Crystal & Symmetry & System & Theory & Result & experiment \\
\hline
Pd1 Sc1 Sn1 & #216 & - & PBEsol & density of states N(E) averaged over approximately E$_F$ ± 0.2 eV 0.934 states/eV per atom; ⟨v$_F$⟩ 3.384 10⁵ m/s; G$_H$ 34.64 GPa; Young's modulus (Voigt–Reuss–Hill average) 93.61 GPa; elastic tensor component C$_{11}$ 155.6 GPa; elastic tensor component C$_{12}$ 79.28 GPa & - \\
Fe5 Sn1 & #65 & - & PBEsol & density of states N(E) averaged over approximately E$_F$ ± 0.2 eV 0.989 states/eV per atom; spin polarization near the Fermi level -31.86 %; G$_H$ 62.26 GPa; Young's modulus (Voigt–Reuss–Hill average) 165.1 GPa; largest on-site spin moment 2.493 μB; Poisson's ratio ν$_H$ in the Hill approximation 0.326 & - \\
Cd1 Mo1 N2 & #186 & on the lattice of ZnMoN2 & r2SCAN & density of states N(E) averaged over approximately E$_F$ ± 0.2 eV 0.051 states/eV per atom & - \\
gold (Au) & #225 & +3% biaxial strain in the (111) plane, other dimensions held & r2SCAN+rVV10 & density of states N(E) averaged over approximately E$_F$ ± 0.2 eV 0.279 states/eV per atom; ⟨v$_F$⟩ 14.05 10⁵ m/s; Drude ħω_p (rms average over x, y and z) 8.915 eV; in-plane Drude plasma frequency 8.887 eV; ω$_p$ ∥ c 8.971 eV; direction-averaged ρλ 8.783 10⁻¹⁶ Ω m² & unstrained Au (Fm-3m): plasma energy = 8.83 eV (optical constants), plasma energy = 8.7 eV \\
Au1 Ni1 & #129 & at 2 GPa & rMS-RPBEl & density of states N(E) averaged over approximately E$_F$ ± 0.2 eV 0.696 states/eV per atom; ⟨v$_F$⟩ 3.512 10⁵ m/s; spin polarization near the Fermi level -58.34 %; largest on-site spin moment 0.676 μB & - \\
alpha-diplatinum silicide & - & - & LDA & density of states N(E) averaged over approximately E$_F$ ± 0.2 eV 0.337 states/eV per atom; ⟨v$_F$⟩ 7.951 10⁵ m/s & - \\
L12 TiAl3 & Pm-3m & +1% uniaxial strain along [110] & r2SCAN & density of states N(E) averaged over approximately E$_F$ ± 0.2 eV 0.555 states/eV per atom; ⟨v$_F$⟩ 5.376 10⁵ m/s; strain energy per atom 0.973 meV atom⁻¹; axial stress under uniaxial loading (tensile positive) 1.941 GPa & - \\
HfNi2Si2 & I4/mmm & at 15 GPa & HSE06 & density of states N(E) averaged over approximately E$_F$ ± 0.2 eV 0.331 states/eV per atom & - \\
Co2 Mg1 N1 Ni1 & #123 & - & LDA & density of states N(E) averaged over approximately E$_F$ ± 0.2 eV 1.061 states/eV per atom; spin polarization near the Fermi level -7.73 %; largest on-site spin moment 0.579 μB & - \\
S1 Se1 Te2 Zr2 & #156 & - & LDA & density of states N(E) averaged over approximately E$_F$ ± 0.2 eV 0.260 states/eV per atom & - \\
Al1 Au4 Zn2 & #139 & - & revTPSS & density of states N(E) averaged over approximately E$_F$ ± 0.2 eV 0.292 states/eV per atom & - \\
Al2 Ga1 Mg1 Sr1 & #44 & - & PBEsol & density of states N(E) averaged over approximately E$_F$ ± 0.2 eV 0.273 states/eV per atom; G$_H$ 40.50 GPa; Young's modulus (Voigt–Reuss–Hill average) 96.61 GPa; Drude ħω_p (rms average over x, y and z) 4.227 eV; direction-averaged ρλ 20.98 10⁻¹⁶ Ω m²; Poisson's ratio ν$_H$ in the Hill approximation 0.193 & - \\
HgGaS2 & I4/mcm & on the lattice of InGaS2 & PBEsol+D3 & density of states N(E) averaged over approximately E$_F$ ± 0.2 eV 0.314 states/eV per atom & - \\
Pt3 S2 Se3 Te1 & #8 & -3% uniaxial strain along [010] & vdW-DF-cx & density of states N(E) averaged over approximately E$_F$ ± 0.2 eV 0.098 states/eV per atom & - \\
Rh1 V2 & #227 & - & r2SCAN & density of states N(E) averaged over approximately E$_F$ ± 0.2 eV 0.516 states/eV per atom & - \\
B2 MgLa & - & - & HISS & density of states N(E) averaged over approximately E$_F$ ± 0.2 eV 0.922 states/eV per atom; ⟨v$_F$⟩ 3.721 10⁵ m/s & - \\
Ge1 Ta1 & #225 & - & PBEsol & density of states N(E) averaged over approximately E$_F$ ± 0.2 eV 0.612 states/eV per atom; ⟨v$_F$⟩ 5.992 10⁵ m/s & - \\
Cu1 Zn1 Zr4 & #123 & on the lattice of Ti4CuZn & r2SCAN+SOC & density of states N(E) averaged over approximately E$_F$ ± 0.2 eV 0.752 states/eV per atom & - \\
Co2 Hf1 Si2 & #139 & -0.75% biaxial strain in the (100) plane & PBEsol & density of states N(E) averaged over approximately E$_F$ ± 0.2 eV 0.513 states/eV per atom; strain energy per atom 1.735 meV atom⁻¹; ⟨σ$_∥$⟩ (tension positive) -2.808 GPa & - \\
Au1 Ba2 Co1 N1 & #123 & at 3 GPa & LDA & density of states N(E) averaged over approximately E$_F$ ± 0.2 eV 0.418 states/eV per atom & - \\
Ag2 In1 La1 Si1 & #107 & - & SCAN & density of states N(E) averaged over approximately E$_F$ ± 0.2 eV 0.358 states/eV per atom & - \\
SnTi2O & Cmmm & - & HSE06 & density of states N(E) averaged over approximately E$_F$ ± 0.2 eV 0.265 states/eV per atom; ⟨v$_F$⟩ 4.613 10⁵ m/s & - \\
C1 N2 Nb1 Ta2 & #6 & +4.5% shear strain between [100] and [010] & r2SCAN & density of states N(E) averaged over approximately E$_F$ ± 0.2 eV 0.216 states/eV per atom; strain energy per atom 11.04 meV atom⁻¹; shear component of the stress tensor 6.726 GPa & - \\
HfCoCuSi2 & I-4m2 & on the lattice of HfRhCuSi2 & PBEsol & density of states N(E) averaged over approximately E$_F$ ± 0.2 eV 0.686 states/eV per atom & - \\